Within r²SCAN+U, BiMgFe₂O₆ in No. 146 is found to have a bulk elastic modulus of 160 GPa. C7H10N2O6 in P21 was studied in hybrid DFT (HSE06), where its computed electronic band gap equals 6.04 eV.